Computed values

Formula  Theory  Remark  Segregation energy from the same defect in bulk TaN (negative if bound) [eV]
diffusion of the interstitial H along the Σ7 (21-30) twin boundary in WC-type TaN  r2SCAN  not checked against measurements  -1.38